[DD-PBE0] N on O's site in amorphous InGaZnO4, at an O site originally bonded to Ga at 1.89 Å, Ga at 1.89 Å, In at 2.20 Å (remark: a learned potential made the glass; not checked against measurements, and a related check on crystals missed; one site in one model): incorporation energy of ½N₂ into the O vacancy (initial charge 0, final charge -1, Fermi energy at the CBM, negative if exothermic) = -0.45 eV, incorporation energy of ½N₂ into the O vacancy (initial charge +2, final charge -1, Fermi energy at the CBM, negative if exothermic) = -0.45 eV